Simulation summary

compound & symmetry & case & method & result \\
\hline
rhombohedral Sc$_4$Se$_3$S & R-3m & spin-orbit: if heavy & r²SCAN with the coupling to phonons & electronic heat capacity coefficient calculated with r2SCAN, after any correction for spin-orbit interaction 15.91 mJ/(mol K²) \\
beta-Hg(IO$_3$)$_2$ & - & - & r²SCAN+rVV10 & calculated smallest direct gap 3.24 eV \\
KMgAlP2 & P3m1 & - & HSE06 hybrid DFT & calculated electronic band gap 2.09 eV \\
orthorhombic Sc$_2$SnSe$_4$ & Pnma & - & Meep, on r²SCAN+rVV10 with the gap of HSE06 & 365 nm extinction ratio as a wire-grid polarizer 28.4 dB; transmittance of the wire-grid polariser at a wavelength of 365 nm 65 % \\